{"compound": "GaAg2BSe4", "space_group": "No. 82", "method": "r2SCAN", "second-order elastic constant C11 [GPa]": 93.5, "second-order elastic constant C12 [GPa]": 56.4, "second-order elastic constant C13 [GPa]": 55.7, "second-order elastic constant C33 [GPa]": 74.1, "second-order elastic constant C44 [GPa]": 11.0, "second-order elastic constant C66 [GPa]": 29.5}
{"compound": "CaCu5-type Ir5Th", "method": "r2SCAN", "second-order elastic constant C11 [GPa]": 381, "second-order elastic constant C12 [GPa]": 222, "second-order elastic constant C13 [GPa]": 169, "second-order elastic constant C33 [GPa]": 510, "second-order elastic constant C44 [GPa]": 111}
{"compound": "C10H6CoN6NaO8", "space_group": "No. 2", "method": "r2SCAN+rVV10", "second-order elastic constant C11 [GPa]": 31.8, "second-order elastic constant C12 [GPa]": 16.7, "second-order elastic constant C13 [GPa]": 23.9, "second-order elastic constant C22 [GPa]": 36.7, "second-order elastic constant C23 [GPa]": 24.3, "second-order elastic constant C33 [GPa]": 60.4}
{"compound": "iridium diselenide (IrSe2)", "space_group": "No. 62", "method": "r2SCAN", "second-order elastic constant C44 [GPa]": 48.6, "second-order elastic constant C55 [GPa]": 75.5, "second-order elastic constant C66 [GPa]": 63.5}